Computed values

When Al₂ScSi (Cmcm) is calculated with SCAN, the theoretical energy gap is 0.00 eV.
We ran PET-OMat-S (machine-learned potential) on rhombohedral perovskite potassium niobate (+0.5% (10-10) biaxial strain) and found that its E_strain is -0.122 meV/atom and its average in-plane stress (tensile positive) is -0.018 GPa.
When Sr₂SI₂ (P-3m1) is calculated with vdW-DF2 (remark: without LO-TO splitting), the highest-frequency Γ mode without LO–TO splitting is 208 1/cm.
When InZrSc₂ (Pmmm) is calculated with PET-OMat-S (machine-learned potential) (remark: without LO-TO splitting), the highest-frequency Γ mode without LO–TO splitting is 204 1/cm.
We ran DFT (LDA) on Ag₃Pt (Pm-3m) (uniaxial strain ∥ [111]: +2%) and found that its theoretical energy gap is 0.00 eV.
We ran DFT (LDA) on Sn₅Ge₂Si₃ (Imm2) and found that its E_form is 0.12 eV per atom.
When Ti2TaNbRu4 (P4/mmm) is calculated with hybrid DFT (HSE06), the volume per atom is 14.9 Å³ per atom.
When HgZnCd₂Be₂S₆ (Cm) is calculated with PET-OMAD-S (machine-learned potential), the compression modulus is 68 GPa.
When Ta₂Ge (I4/mcm) is calculated with r2SCAN+SOC, the electronic density of states near the Fermi level (within about 0.2 eV) is 0.469 states/eV per atom.
We ran hybrid DFT (HSE06) on monoclinic magnesium tungstate and found that its theoretical energy gap is 4.86 eV. Measurements on it find a band gap of 4.06 eV (wolframite, direct, optical absorption).
We ran MACE-MPA-0 (machine-learned potential) on CuRuZr₄ (Cmmm) and found that its E_form is -0.27 eV per atom.
When wurtzite magnesium selenide is calculated with PET-OMAD-S (machine-learned potential), the κl,avg (300 K) is 12.45 W/m·K, the lattice thermal conductivity perpendicular to the c axis at 300 K is 11.77 W/m·K, the c-axis lattice thermal conductivity at 300 K is 13.81 W/m·K and the average κL at 300 K (isotopically pure) is 13.08 W/m·K.
When Sc₄Ba₃O₉ (R-3) is calculated with DFT (r2SCAN), the volume per atom is 14.4 Å³ per atom.
We ran hybrid DFT (HSE06) on Si₂GeS₆ (Fdd2) (remark: doubtful: it includes the strain energy of another functional's geometry) and found that its energy relative to the composition-weighted average of GeS₂ and SiS₂ in their Fdd2 forms is -3.023 meV/atom.
We ran rVV10 on palladium selenite (P2₁/m) and found that its min. optical phonon freq. at Γ (imag. as negative) is 98.00 1/cm.
We ran r2SCAN-L on antiperovskite La3AlN (Pm-3m) and found that its volume per atom is 26.4 Å³ per atom.
We ran DFT-PBEsol on TiPdPt (P63/mmc) and found that its E_form is -0.78 eV per atom.
When NbWRuC3 (Cm) is calculated with hybrid DFT (HSE06) (remark: doubtful: it includes the strain energy of another functional's geometry), the E_form is -0.04 eV per atom.
When AgYP (P-6m2) is calculated with hybrid DFT (HSE06), the volume per atom is 20.0 Å³ per atom.
When iron monoboride (Cmcm) is calculated with hybrid DFT (HSE06), the theoretical energy gap is 0.00 eV. Measurements on FeB (Pnma) find a band gap of 0 eV (a metal, no gap).
When MgY3O (Pm-3m) is calculated with DFT (r2SCAN), the electronic density of states near the Fermi level (within about 0.2 eV) is 0.470 states/eV per atom.
When Bi₂MgF₁₂ (P-1) is calculated with r2SCAN+D3(BJ), the E_form is -2.37 eV per atom.
When Sb₂S₂Se (R-3m) (at p = 1.5 GPa) is calculated with DFT (LDA), the volume per atom is 22.9 Å³ per atom.
When AlGa₂AgY (I-4m2) is calculated with DFT (r2SCAN), the min. optical phonon freq. at Γ (imag. as negative) is 71.47 1/cm.